Simulation summary

GGA-PBE run on intermetallic GaBi(001) surface in P4/nmm, 4.7 Å thick layer (remark: doubtful: it includes the strain energy of another functional's geometry) finished: surface energy = 0.15 J/m^2
GGA-PBEsol run on titanium palladium silicide (TiPdSi2) in Pmn2_1, (010) surface, 11.8 Å thick layer (remark: doubtful: it includes the strain energy of another functional's geometry) finished: surface energy = 1.07 J/m^2
GGA-PBE run on ordered Sn0.5Ge0.5O2(100) surface in Cmmm, 6.5 Å thick layer finished: surface energy = 0.81 J/m^2
rigid-ion Morse (force field) run on MgO in Pm-3n, (001) surface, 6.6 Å film finished: surface energy = 1.57 J/m^2 [expt.: MgO (Fm-3m): surface energy 1.2 J/m² ((001) face, extrapolated to 0 K, cleavage or contact angle)]
MACE-MPA-0 (machine-learned potential) run on intermetallic FeRu(110) surface in P4/mmm, 7.3 Å thick layer finished: surface energy = 2.32 J/m^2
PET-OMat-S (machine-learned potential) run on VTaO4 in Cmmm, (100) surface, 6.6 Å film finished: surface energy = 1.19 J/m^2
LDA (VWN) run on TiSi in Cmmm, (010) surface, 4.1 Å film (remark: doubtful: it includes the strain energy of another functional's geometry) finished: surface energy = 1.39 J/m^2
PET-OMat-S (machine-learned potential) run on molybdenum cobalt sulfide (Mo2CoS4) in C2/m, (100) surface, 16.6 Å thick layer finished: surface energy = 2.31 J/m^2
GGA-PBE run on intermetallic MnFe2(0001) surface in P-3m1, 9.7 Å thick layer (remark: doubtful) finished: surface energy = 2.60 J/m^2
GGA-PBE run on zinc sulfide (ZnS) in P4_2/mnm, (001) surface, 11.4 Å thick layer (remark: doubtful: it includes the strain energy of another functional's geometry) finished: surface energy = 0.54 J/m^2
PBE+D3 run on Ag in Fm-3m, (111) surface, 14.0 Å film (remark: doubtful: it includes the strain energy of another functional's geometry) finished: surface energy = 1.36 J/m^2 [expt.: Ag (Fm-3m): mean surface energy 1.13 J/m²]
r2SCAN meta-GGA run on L21 Ni2MgSn(110) surface, 10.8 Å thick layer finished: surface energy = 1.11 J/m^2